Calculated properties

Within transition-state theory on RPBE//r2SCAN+rVV10, the ligand transfer F* + SiCl4 → Cl* + SiFCl3, which hands Cl to a top Li atom (originally bonded to 5 F) on LiF(100) (periodic surface cell, 1.18 nm² in area) (remark: r2SCAN+rVV10 missed its lab check on barriers; a higher saddle may lie on the way; a lower path may exist; the saddle covers only a later part of the step) is found to have a log10 of the gas-surface reaction rate per open site in s⁻¹ at 1 Torr and 150 °C, gas phase as the initial state of -15.7, a log10 of the gas-surface reaction rate per open site in s⁻¹ at 1 Torr and 250 °C, gas phase as the initial state of -12.4 and a log10 of the gas-surface reaction rate per open site in s⁻¹ at 1 Torr and 350 °C, gas phase as the initial state of -10.2.

The reaction GeH3SiH3(g) + H* → GeH3* + SiH4(g) (exchange with a surface group; the molecule's Ge atom gives one of its own H atoms to the leaving group, and takes the surface's) at a surface Si atom on H/Si(001)-(2×1) surface (simulation box cross-sectional area: 2.36 nm2) was studied in r2SCAN+rVV10, where its Ge–Si interatomic distance for the new bond in the product structure equals 2.37 Å and its Ge–H interatomic distance for the new bond in the product structure equals 1.53 Å.